First-principles data

Formula & Space group & System & Functional & Result \\
\hline
B$_{4}$LiNa$_{7}$O$_{10}$ & P1, triclinic & - & GGA-PBE & unit cell dimension a 6.437 Å; b-axis length 6.524 Å; c-axis lattice parameter 6.710 Å; D$_{calc}$ 2.421 g/cm3; mean NN distance 1.708 Å; shortest Li–neighbor distance in the first coordination shell 2.015 Å \\
GaInSe$_{3}$ & R32, rhombohedral & - & GGA-PBEsol & D$_{calc}$ 5.989 g/cm3; mean NN distance 2.613 Å; unit cell dimension a 6.711 Å; c-axis lattice parameter 17.98 Å; average distance from the Se site to its 4 nearest neighbors 2.682 Å \\
TiSnSSe3 & - & sheet & LDA & work function φ 5.7 eV \\
BiBr$_{6}$Cs$_{2}$Li & Fm$\bar{3}$m, cubic & -0.5% uniaxial strain along [111] & PBE0@PBE & computed lowest direct band-gap energy E$_{dir}$ 4.819 eV \\
Cd$_{3}$Ta & Pm$\bar{3}$m, cubic & +1% biaxial strain in the (001) plane & r²SCAN & DOS near E$_{F}$ (about ±0.2 eV) 0.357 states/eV per atom; average Fermi velocity 5.461 10⁵ m/s; strain-induced change in total energy 1.498 meV atom⁻¹; avg. in-plane stress (+ = tension) 1.396 GPa \\
tantalum nickel sulfide (Ta$_{2}$NiS$_{5}$) & Cmcm, orthorhombic & +0.5% biaxial strain in the (010) plane & PBE+D3(BJ) & strain-induced change in total energy 0.534 meV atom⁻¹; avg. in-plane stress (+ = tension) 0.915 GPa \\
AlInO$_{3}$ & R32, rhombohedral & - & SevenNet-l3i5 (machine-learned potential) & cell volume per atom 11 Å³/atom \\
aluminate sodalite Al$_{6}$Ca$_{4}$O$_{12}$S & - & - & PBE0@PBE & computed lowest direct band-gap energy E$_{dir}$ 5.534 eV \\